First-principles data

Within LDA, La substituting for Ca (next to 1 Ge and 3 Si) in Sr2Ca2SiGe [Pmn21] (1 in 8) (remark: doubtful: it includes the strain energy of another functional's geometry) is found to have a substitution energy E_sub of 0.42 eV.
ordered ZnS0.5Se0.5(11-20) surface [R3m, no. 160] (4.0-Å-thick slab) was studied in rev-vdW-DF2, where its electron affinity equals 3.67 eV.
HgPBr [Cm, no. 8] was studied in PBE+D3(BJ), where its formation energy per atom equals -0.07 eV/atom.
Within PBEsol, SnSb(1 0 0) surface [I-4m2, no. 119] (6.0-Å-thick slab) is found to have a nearest-neighbor distance averaged over all atoms of 3.054 Å, a film thickness (nucleus to nucleus) of 3.357 Å and a minimum distance between any two atoms of 3.054 Å.
NiFeB2 [P21/m, no. 11] was studied in PBEsol, where its volume equals 7.7 Å^3/atom.
Within LDA, a sheet of Sn2Ge2SSe3 [Pm] (2 layers) (remark: doubtful) is found to have an ionisation energy of 3.65 eV.
Within PBE0@PBE, the (11-20) surface of GaAlSb2 [P3m1] (11.0 Å film) is found to have an ionisation energy of 5.46 eV.
Si4GeC3 [P-43m, no. 215] was studied in PBEsol, where its Voigt–Reuss–Hill shear modulus equals 104.3 GPa, its Hill-averaged Young's modulus equals 257.9 GPa, its excess enthalpy over a mechanical mixture of F-43m SiGe and F-43m SiC equals 397.2 meV/atom, its VRH Poisson's ratio equals 0.236, its calculated Vickers hardness (empirical relation) equals 15.75 GPa and its vL (polycrystal) equals 9.140 km s⁻¹.
Within SevenNet-l3i5 (machine-learned potential), fluorite-type NiSi2(1 1 1) surface (9.3-Å-thick slab) is found to have a surface energy per unit area of 0.98 J m-2.
Ga(Ge) in ordered Ge0.5Si0.5S2 [I-4, no. 82] (substituted fraction x = 1/5) was studied in RPBE (remark: doubtful: the moment doesn't fit the electron count, so bands are partly filled on this k-mesh), where its M_tot per cell equals 0.762 Bohr magnetons and its largest on-site spin moment equals 0.063 Bohr magnetons.
Within PBE, Ir substituting for Pt in TiPtSi [F-43m] (1 in 8) is found to have an a of 5.896 Å, an average nearest-neighbor distance at the 8-coordinate dopant site of 2.527 Å and a relative change in mean atomic volume of -0.050 %.
TiZrPbSnO6 [Pmm2, no. 25] was studied in PBE, where its maximum phonon frequency at Γ (simulation cell) equals 764.4 cm⁻¹ and its harmonic mean of the directional hole effective masses equals 0.545 mₑ.
Ni2Pt(0 0 1) surface [Immm, no. 71] (3.9-Å-thick slab) was studied in r2SCAN, where its work function Φ equals 4.22 eV.
Within LDA, the (111) surface of diamond cubic Si [Fd-3m] (12.5 Å film, hydrogen-capped) is found to have an electron affinity of 3.99 eV.
Within HSE06, ordered Sn0.5Ge0.5O2(0 1 0) surface [Cmmm, no. 65] (6.6-Å-thick slab) is found to have an electron affinity of 6.22 eV.
Neutral V(Nb) in NbTaLiNaO6 [R3, no. 146] (40-atom simulation cell) was studied in PBE, where its mean outward relaxation of the nearest neighbours around the defect equals 0.222 Å and its maximum displacement of a host atom from its unrelaxed position equals 0.539 Å.
Within vdW-DF, As substituting for Se (site 7 of 7) in Zr2Pt3S3Se7 [P3m1] (14.3% As) is found to have a N(E) within ~0.4 eV of EF of 0.230 states/eV per atom.
When TiSi2 (Fddd) is measured, the work function is 4 eV. Within r2SCAN+D3(BJ), C54 TiSi2(1 1 0) surface [Fddd, no. 70] (8.2-Å-thick slab) is found to have a work function Φ of 4.01 eV.
Hg2CdSeTe2(11-20) surface [P3m1, no. 156] (4.6-Å-thick slab) was studied in PBE, where its computed bandgap equals 1.45 eV.
Within MACE-MPA-0 (machine-learned potential), GaAlO3 [R-3, no. 148] is found to have a maximum phonon frequency at Γ (simulation cell) of 679.9 cm⁻¹ and an excess enthalpy over a mechanical mixture of R-3 Al2O3 and R-3 Ga2O3 of 10.06 meV/atom.
Within PBE, neutral C(i) in Al3Cu2 [P-3m1, no. 164] (in the aluminum-rich limit, using a cell of 30 atoms) is found to have an E_form of 2.08 eV.
Within PBE+SOC, a (001) film of IrCoSi2 (about 9 Å thick, with Pt for the outermost Ir) is found to have a work function Φ of 4.75 eV.
Within AM05, SnHfCdZnO6 [R3, no. 146] is found to have an electron effective mass m* of 0.28 mₑ.
Within PBEsol, ZnCdMgTe3(10-10) surface [P63mc, no. 186] (7.7-Å-thick slab) is found to have an electron affinity of 3.70 eV.